Simulation summary

crystal; functional; remark; Cahill-Pohl minimum thermal conductivity at 300 K [W m⁻¹ K⁻¹]; Cahill-Pohl lower limit to the thermal conductivity at high T [W m⁻¹ K⁻¹]; longitudinal sound speed cL [km/s]; S-wave velocity [km/s]
glassy hafnium lanthanum oxide (La/(Hf+La) = 0.07); r2SCAN+rVV10; a learned potential made the glass; 0.88; 0.97; 4.65; 2.40